According to PBE0-D3(BJ)/SMD//B3LYP-D4, the aqueous oxidation of the Si-H bond of Si(OSiH3)(SiH3)2-H (a cluster model of silicon's native oxide) by H2O2 with F⁻ (3 additional explicit water molecules, 1 M preassociated etchant, stepwise oxidation) (remark: this method missed its lab check; the change with temperature is unreliable) has a base-10 logarithm of the per-bond Eyring rate in s⁻¹ at 80 °C and a pre-associated etchant concentration of 1 mol L⁻¹ of -0.9.
According to ωB97M-V/C-PCM//B3LYP-D4, the aqueous wet-etch step in which HF breaks the Si-Br bond of Si(SiH3)3-Br (a cluster model for silicon previously etched with a halogen) (1 M etchant, 4 more waters treated explicitly, associative channel) (remark: this method missed its lab check; the change with temperature is unreliable; rough, as its top isn't a saddle) has a base-10 logarithm of the per-bond Eyring rate in s⁻¹ at 80 °C and an etchant concentration of 1 mol L⁻¹ of 6.0.
At the LC-ωPBE-D3(BJ)/SMD//B3LYP-D4 level, the aqueous oxidation of the In-As bond of In(OH)2(H2O)-AsH2 (a cluster model of InAs) by H2O2 (3 further explicit waters, etchant at 1 mol/L, multistep oxidation) (remark: this method missed its lab check; the change with temperature is unreliable; the metal has fewer neighbors than in many solids, so may react far more easily than its film; the metal may hold too few waters; ωB97M-V's barriers on metals are below measured ones) shows a base-10 logarithm of the per-bond Eyring rate in s⁻¹ at 80 °C and an etchant concentration of 1 mol L⁻¹ of -7.1.
At the ωB97M-V/C-PCM//B3LYP-D4 level, rupture of the silicon–oxygen bond of the low-k organosilicate model compound Si(OSiH3)2(CH3)-OSiH3 by H3PO4 in an aqueous medium (1 M etchant, 3 more waters treated explicitly, associative channel) (remark: this method missed its lab check; the change with temperature is unreliable) shows a base-10 logarithm of the per-bond Eyring rate in s⁻¹ at 80 °C and an etchant concentration of 1 mol L⁻¹ of -2.8 and a base-10 logarithm of the per-bond Eyring rate in s⁻¹ at 160 °C and an etchant concentration of 1 mol L⁻¹ of -1.9.
At the r²SCAN-D4/SMD//B3LYP-D4 level, the Si–N scission of a water-solvated silicon nitride cluster (Si(NH2)(OH)2-NH2) by H3PO4 in combination with the H3O⁺ cation (associative mechanism, 3 additional explicit waters, preformed etchant complex at 1 mol/L) (remark: this method missed its lab check; the change with temperature is unreliable; ωB97M-V's Si-N barriers are far below those from measured etch rates) shows a base-10 logarithm of the per-bond Eyring rate in s⁻¹ at 80 °C and a pre-associated etchant concentration of 1 mol L⁻¹ of 8.1 and a base-10 logarithm of the per-bond Eyring rate in s⁻¹ at 160 °C and a pre-associated etchant concentration of 1 mol L⁻¹ of 9.3.
According to PBE0-D3(BJ)/SMD//B3LYP-D4, the aqueous cleavage of the Sn-O bond of Sn(OH)3-OSn(OH)2CH3 (a cluster model of a tin-oxo resist) by HF with H3O⁺ (with 3 extra waters treated explicitly, 1 mol L⁻¹ preassembled etchant, metal first coordinates the incoming group) (remark: this method missed its lab check; the change with temperature is unreliable; the metal has fewer neighbors than in many solids, so may react far more easily than its film; the metal may hold too few waters; ωB97M-V's barriers on metals are below measured ones; forms with a further bridge, which can be much lower, were left out) has a base-10 logarithm of the per-bond Eyring rate in s⁻¹ at 80 °C and a pre-associated etchant concentration of 1 mol L⁻¹ of 7.2.
According to PBE0-D3(BJ)/SMD//B3LYP-D4, the breaking of the Si-O bond by H2O attack on Si(CH3)F2-OSiH3 (a molecular model of low-k organosilicate) in aqueous media (pure water, 3 explicit water molecules added, via the associative pathway) (remark: this method missed its lab check; the change with temperature is unreliable) has a decadic logarithm of the Eyring–Polanyi rate per bond in s⁻¹ at 80 °C in neat water of 1.1 and a decadic logarithm of the Eyring–Polanyi rate per bond in s⁻¹ at 160 °C in neat water of 1.6.
At the ωB97M-V/C-PCM//B3LYP-D4 level, aqueous Si-N acid hydrolysis of SiF3-NHSiH3 (SiN cluster model) with H3O⁺ (1 M etchant, 6 more waters treated explicitly, associative channel) (remark: this method missed its lab check; the change with temperature is unreliable; ωB97M-V's Si-N barriers are far below those from measured etch rates) shows a base-10 logarithm of the per-bond Eyring rate in s⁻¹ at 80 °C and an etchant concentration of 1 mol L⁻¹ of 4.2 and a base-10 logarithm of the per-bond Eyring rate in s⁻¹ at 160 °C and an etchant concentration of 1 mol L⁻¹ of 3.7.
According to PBE0-D3(BJ)/SMD//B3LYP-D4, the HF-induced splitting of the Si–N bond in a water-solvated silicon nitride cluster (SiF3-N(SiH3)2) (1 M etchant, 2 more waters treated explicitly, associative channel) (remark: this method missed its lab check; the change with temperature is unreliable; ωB97M-V's Si-N barriers are far below those from measured etch rates) has a base-10 logarithm of the per-bond Eyring rate in s⁻¹ at 80 °C and an etchant concentration of 1 mol L⁻¹ of 6.0.
According to r²SCAN-D4/SMD//B3LYP-D4, the B-O bond-breaking reaction in wet etching of borosilicate glass (modeled as a BF2-OSi(OH)3 cluster) by aqueous OH⁻ (1 M etchant, 3 more waters treated explicitly, associative channel) (remark: this method missed its lab check; the change with temperature is unreliable; rough, as its top isn't a saddle) has a base-10 logarithm of the per-bond Eyring rate in s⁻¹ at 80 °C and an etchant concentration of 1 mol L⁻¹ of -0.1.
According to ωB97M-V/C-PCM//B3LYP-D4, the aqueous oxidation of the Ge-H bond of GeH(SiH3)2-H (a cluster model of SiGe) by peracetic acid with HF (3 further explicit waters, etchant at 1 mol/L, its parts already together, one-step oxidation) (remark: this method missed its lab check; the change with temperature is unreliable; B3LYP-D4 and ωB97M-V disagree, so the saddle may be misplaced; probably too high, as this functional overestimates saddles with a long O-O bond; ωB97M-V's barriers for Ge and SiGe are far above those from measured etch rates) has a base-10 logarithm of the per-bond Eyring rate in s⁻¹ at 80 °C and a pre-associated etchant concentration of 1 mol L⁻¹ of -8.3.
At the ωB97M-V/C-PCM//B3LYP-D4 level, the aqueous cleavage of the B-O bond of B(OH)F-OSi(OH)3 (a cluster model of borosilicate glass) by HF with HCl (3 further explicit waters, etchant at 1 mol/L, its parts already together, associative path) (remark: this method missed its lab check; the change with temperature is unreliable; rough, as its top isn't a saddle) shows a base-10 logarithm of the per-bond Eyring rate in s⁻¹ at 80 °C and a pre-associated etchant concentration of 1 mol L⁻¹ of 6.6.
At the ωB97M-V/C-PCM//B3LYP-D4 level, Al–N bond oxidation in Al(OH)2(H2O)-NH2 (AlN cluster model) by aqueous H2O2 (1 M etchant, +3 explicit H2O, multi-step oxidation) (remark: this method missed its lab check; the change with temperature is unreliable; probably too high, as this functional overestimates saddles with a long O-O bond; the metal has fewer neighbors than in many solids, so may react far more easily than its film; the metal may hold too few waters; ωB97M-V's barriers on metals are below measured ones) shows a base-10 logarithm of the per-bond Eyring rate in s⁻¹ at 80 °C and an etchant concentration of 1 mol L⁻¹ of -9.1.